First-principles data

harmonic transition-state theory on RPBE//rev-vdW-DF2 run on the reaction Al(C2H5)(EtCp)* → Al(EtCp)* + C2H5* on Al/Co-terminated CoAl(110) finished: base-10 logarithm of the per-site reverse rate constant in s⁻¹ at 300 °C and unit coverages = -5.0